Computed values

## AlGaN₂ (space group Pna2₁), (100) surface plane, 8.2 Å film
HSE06 results
calculated band gap: 3.37 eV

## Cd₄TeS₂Se (space group Cm)
evGW@r2SCAN results
calculated band gap: 1.56 eV

## BiAgCa (space group P6₃mc), (101̄0) surface plane, 8.3 Å film
HSE06 results
calculated band gap: 0.42 eV

## Pt2NiCuAl6 (space group P3m1), (11-20) surface, 8.3 Å film
HISS results
calculated band gap: 0.00 eV

## Al₃Ti₄ (space group P6₃/m)
HSE06 results
calculated band gap: 0.00 eV

## GdCo2B2 (space group I4/mmm)
r2SCAN results
calculated band gap: 0.00 eV

## In₅Pt (space group P2₁/m)
BEEF-vdW results
calculated band gap: 0.00 eV

## TiNa₂O₃, (001) slab, about 8 Å thick, with Li for the outermost Na
HSEsol results
calculated band gap: 5.20 eV

## ZrHfCu₄Se₆ (space group Pm)
rev-vdW-DF2 results
calculated band gap: 0.28 eV

## Ga₅MnSc₆ (space group Immm), (001) surface plane, 20.8 Å film
HISS results
calculated band gap: 0.00 eV

## Sc4Zn3Al (space group R-3m), (11-20) surface, 9.4 Å film
HSE06 results
calculated band gap: 0.00 eV

## AlInAg₆ (space group R3̄), (112̄0) surface plane, 3.8 Å film
HSEsol results
calculated band gap: 0.00 eV

## PdCuZnAl (space group P4mm), (110) surface, 8.6 Å film
HSE06 results
calculated band gap: 0.00 eV

## Au3AgBi2In2 (space group Pmmm)
PBEsol results
calculated band gap: 0.00 eV

## Tl₂YNaCl₆ (space group R3̄), (112̄0) surface plane, 7.5 Å film
HISS results
calculated band gap: 5.45 eV

## Ta2Pd (space group Fmmm), (010) surface, 12.8 Å film
HSE06 results
calculated band gap: 0.00 eV